| Formula | Case | Functional | Remark | log10 of the ratio of the uptake rate on Cu(111) to that on HfO2 at 150 °C | log10 of the ratio of the uptake rate on Cu(111) to that on HfO2 at 250 °C | log10 of the ratio of the uptake rate on Cu(111) to that on HfO2 at 350 °C |
|---|---|---|---|---|---|---|
| bare Cu(111) versus amorphous HfO2 with 6.7 OH per nm² | initial uptake of (cyclopentadienyl)tris(dimethylamido)hafnium after the inhibitor butylphosphonic acid (100 Pa; a layer with a one-molecule gap in each cell wherever it stays), precursor at 10 Pa | transition-state theory on r²SCAN+rVV10 (no better than guessing on published processes) | this method missed its lab check on sticking probabilities; first steps on ideal surfaces, not a film's selectivity; one patch of a glass that a learned potential made; this approach missed its lab check on selectivity; uptake on Cu(111) is rough; uptake on HfO2 is rough | -19.5 | -15.6 | -12.3 |